Fe5Ni in Cmmm was studied in PBE, where its magnetic moment equals 2.25 μB per atom. A (110)-oriented surface of B2 NiMn (8.1 Å film) was studied in PBE, where its magnetic moment equals 2.15 μB per atom. Within PBEsol, orthorhombic SnCrO4 in Cmmm, orthorhombic is found to have a magnetic moment of 0.33 μB per atom. Within PW91, a (11-20)-oriented slab of titanium monosulfide (about 11 Å thick, with Se for the outermost S) is found to have a magnetic moment of 0.23 μB per atom. Within PBEsol, a (11-20)-oriented surface of hexagonal CoCu in P-6m2, hexagonal (4.9 Å film) is found to have a magnetic moment of 0.90 μB per atom. A (0001)-oriented surface of hexagonal PrH3O3 (3.7 Å film) was studied in PBE, where its magnetic moment equals 0.29 μB per atom. A (111)-oriented surface of fcc nickel (12.2 Å film) was studied in LDA, where its magnetic moment equals 0.64 μB per atom. A (010)-oriented surface of orthorhombic Fe3Co in Immm, orthorhombic (5.9 Å film) was studied in PBEsol, where its magnetic moment equals 2.41 μB per atom. A (110)-oriented slab of MoNiSi (about 10 Å thick (on the ordered crystal's own axes), with Cr for the outermost Mo) was studied in r2SCAN, where its magnetic moment equals 0.68 μB per atom. A (111)-oriented surface of L12 Ni3Fe in Pm-3m, cubic (8.2 Å film) was studied in PBE, where its magnetic moment equals 1.21 μB per atom. orthorhombic iron monoboride in Pnma, orthorhombic was studied in LDA, where its magnetic moment equals 0.53 μB per atom. In the lab, FeB (Pnma) shows a saturation moment per atom of 0.56 μB (FeB type, bulk magnetic measurements). L10 MnGa was studied in PBEsol, where its magnetic moment equals 1.26 μB per atom.